DFT results

At the r²SCAN level, BaRhGa₄ (Pmma) shows a mean net atomic charge of Ba from Bader analysis of 1.21 e, a mean net atomic charge of Rh from Bader analysis of -1.09 e and a mean net atomic charge of Ga from Bader analysis of -0.03 e.